Computed values

* Ti monomer on bare MgO(100): transition-state theory on rev-vdW-DF2 with r²SCAN+rVV10's prefactor (remark: the same calculation in r2SCAN+rVV10 missed its lab check on barriers) jump rate per path along the easiest diffusion direction at 25 °C 2.7 s⁻¹, jump rate per path along the easiest diffusion direction at 100 °C 520 s⁻¹, jump rate per path along the easiest diffusion direction at 250 °C 210000 s⁻¹, jump rate per path along the easiest diffusion direction at 400 °C 5.8e+06 s⁻¹